Crystal & Space group & Case & Functional & Remark & Result \\
\hline
WC-type HfS & - & Br$_\text{S}$ defect, 1 in 18 & r2SCAN & - & substitution energy 3.22 eV \\
Ga$_2$Al$_3$As$_3$Sb$_2$ & Imm2 & neutral Al$_\text{Ga}$ defect (next to 4 As), 30-atom cell & PBE0 & - & computed largest E$_g$ near the Fermi energy 2.096 eV; computed HOMO-LUMO energy gap ΔE$_{HL}$ 2.096 eV \\
SnGe3STe3 & Pm & P substituting for Te (next to 6 Ge), 1 in 12 & HSE06 & - & computed HOMO-LUMO energy gap ΔE$_{HL}$ 0.000 eV \\
CrAl5 & C2/c & Pb substituting for Al (next to 9 Al and 3 Cr), 1 in 30 & r2SCAN & doubtful: the run may have ended in a false, metastable or unconverged electronic or spin state & near-E$_F$ spin polarization 4.20 %; total spin magnetic moment of the cell 5.812 μ_B \\